First-principles data

Within r2SCAN+rVV10, MgMnI4 (R-3m) is found to have a ρ of 4.80 g/cm³, an E$_{hull}$ (compound itself excluded from the hull) of 0 meV/atom and a cohesive energy (E$_{coh}$) of 2.87 eV/atom.
Within r2SCAN+rVV10, Zr$_{2}$HS$_{3}$Cl$_{3}$ (P1) is found to have a ρ of 2.98 g/cm³ and a cohesive energy (E$_{coh}$) of 4.69 eV/atom.
Within r2SCAN+rVV10, Sr2PtBi (I4/mmm) is found to have a ρ of 8.23 g/cm³ and a cohesive energy (E$_{coh}$) of 3.93 eV/atom.
Within r2SCAN+D4, AgAlS$_{2}$ (Ibam) is found to have a ρ of 4.00 g/cm³. In experiments on AgAlS2 (chalcopyrite, I-42d), the density is 3.94 g/cm³.